DFT results

| compound | symmetry | case | functional | result |
|---|---|---|---|---|
| Cu | No. 225 | H adatom on the (111) surface, unreconstructed, with the B step (close-packed, with a triangular microfacet), on the vicinal (332) surface with terraces 11.7 Å wide, one H per 7.6 Å of step, with H in the terrace's middle, bonded to 1 Cu of the terrace | PBEsol | height h above the ideal (unrelaxed) terrace 1.45 Å; minimum H-Cu distance 1.51 Å |
| Pd | Fm-3m | solute Cd on the (111) surface, unreconstructed, with the B step (close-packed, with a triangular microfacet), on the vicinal (332) surface with terraces 12.7 Å wide, one Cd per 8.2 Å of step, with Cd as an adatom on the terrace, in an fcc hollow | PBEsol | height h above the ideal (unrelaxed) terrace 2.13 Å; minimum Cd-Pd distance 2.67 Å |
| Pt | No. 225 | S adatom on the (111) surface, unreconstructed, with the A step (close-packed, with a square microfacet), on the vicinal (557) surface with terraces 13.6 Å wide, one S per 8.3 Å of step, with S in the terrace's middle, in an fcc hollow, bonded to 3 Pt of the terrace | PBEsol | height h above the ideal (unrelaxed) terrace 1.57 Å; minimum S-Pt distance 2.25 Å |
| Ni | No. 225 | Cd impurity on the (111) surface, unreconstructed, with the B step (close-packed, with a triangular microfacet), on the vicinal (332) surface with terraces 11.3 Å wide, one Cd per 7.3 Å of step, with Cd as an adatom on the terrace, in an hcp hollow | PBEsol | height h above the ideal (unrelaxed) terrace 2.12 Å; minimum Cd-Ni distance 2.58 Å |
| Mo | No. 229 | H adatom on the (110) surface, unreconstructed, with the step along [1-11], on the vicinal (5 4 -1) surface with terraces 11.5 Å wide, one H per 8.1 Å of step, with H in the terrace's middle, bonded to 3 Mo of the terrace | PBEsol | height h above the ideal (unrelaxed) terrace 1.01 Å; minimum H-Mo distance 1.93 Å |
| Ru | No. 194 | Sn impurity on the (0001) surface, unreconstructed, with the A step (close-packed, with a square microfacet), on the vicinal (01-19) surface with terraces 10.5 Å wide on average, between A and B steps in turn, one Sn per 8.1 Å of step, with Sn as an adatom on the terrace, in an hcp hollow | PBEsol | height h above the ideal (unrelaxed) terrace 2.10 Å; minimum Sn-Ru distance 2.68 Å |